compound; system; method; remark; result
individual nickel atom adsorbed on the (110) surface of tungsten under an equibiaxial compressive strain of 3%; -; transition-state theory on PBEsol with r2SCAN+rVV10's prefactor; not checked against measurements; "single-path hopping rate in the most favourable direction at 25 °C 3200 s⁻¹; single-path hopping rate in the most favourable direction at 100 °C 170000 s⁻¹; single-path hopping rate in the most favourable direction at 250 °C 1.7e+07 s⁻¹; single-path hopping rate in the most favourable direction at 400 °C 2.1e+08 s⁻¹"
amorphous In-Zn oxide (In:Zn = 1:5); "O atom (bonded to 1 In and 3 Zn; 2.69 Å from the defect) at an O vacancy (charge +2; the missing O was bonded to 1 In and 3 Zn; nearest metals Zn at 2.4 Å, Zn at 2.5 Å, Zn at 2.7 Å, Zn at 3.1 Å and In at 3.1 Å)"; r2SCAN; "such values missed their lab check; a learned potential made the glass; includes a lasting rearrangement of the glass"; "C_Q (e²qQ/h) of ¹⁷O -2.10 MHz; EFG asymmetry parameter η 0.39"
bare Cu(111) surface; Zn atom (bonded to 2 C, and to 2 Cu of the surface) of intact adsorbed ZnEt2, θ = 0.67 nm⁻²; RPBE ΔSCF on r2SCAN+rVV10 geometries; "not checked against measurements; at best metastable, as a reacted form is lower"; work-function-corrected Zn 2p3/2 core-level shift relative to Zn bonded to 2 C in gaseous ZnEt2 (adsorbate-free surface Φ added) -2.49 eV
MoSSe bilayer on the AbA BcB-to-AbA CaC sliding path, upper layer S-Mo-Se and lower layer Se-Mo-S (bottom to top); 4 GPa pressure applied perpendicular to the layers, first letter is the lowest site, anion sites in capitals; rev-vdW-DF2; not checked against measurements; "fixed lattice constant (a = a_monolayer) 3.228 Å; change in the potential step ΔV = V(vacuum above) − V(vacuum below) 253.5 mV; reversible 2D polarisation P_⊥ (half the absolute change in perpendicular dipole moment per unit area) 1.122 pC/m; monolayer C11^2D 126.2 N/m; monolayer C12^2D 28.2 N/m"